Computed values

compound & space group & system & theory & remark & energy of formation [eV/atom] \\
\hline
ZnHg₃S₃Te & Pmn2₁ & - & DFT-HSE06 & - & -0.39 \\
MoAs₂ (molybdenum diarsenide) & C2/m & initial space group C2/m & LAK & doubtful: it includes the strain energy of another functional's geometry & -0.17 \\
Ag₂TaAsO₆ & P1̄ & - & WC & doubtful: it includes the strain energy of another functional's geometry & -1.39 \\
LiLa₂NbO₆ & R3 & - & DFT-PBEsol & - & -3.10 \\
Mg₃La₃CuAu₂Zn₃ & Imm2 & - & PET-OMat-S (machine-learned potential) & - & -0.42 \\
Sr4Ca2P3At3 & C2/m & - & DFT-PBEsol & - & -1.42 \\
Au₂Te₂S & C2/m & - & DFT (LDA) & doubtful: it relaxed to a cell whose proportions differ from the given one's by over 8% & 0.15 \\
MnHfO₃ & R3̄ & - & DFT-PBEsol & - & -2.57 \\
In₂Ga₂P₃As & R3m & - & PET-OMAD-S (machine-learned potential) & - & -0.26 \\
La4CdNiO4 & Cmmm & - & DFT-HSE06 & - & -2.32 \\
Zn₆SeTe₃S₂ & C2 & - & DFT-r2SCAN & doubtful: it includes the strain energy of another functional's geometry & -0.38 \\
ScZr₄Cu & P4/mmm & - & vdW-DF2 & doubtful: it includes the strain energy of another functional's geometry & -0.04 \\
K3AgZn2Se4 & Cm & - & PET-MAD-S 1.6 (machine-learned potential) & - & -0.99 \\
ZnAl₂SnO₆ & R3 & - & DFT-r2SCAN & - & -2.48 \\
HfWNb₂C₄ & Pmmm & - & PET-OMat-S (machine-learned potential) & - & -0.48 \\
Hf2TiTaN & P4/mmm & - & MS-PBEl & - & -0.68 \\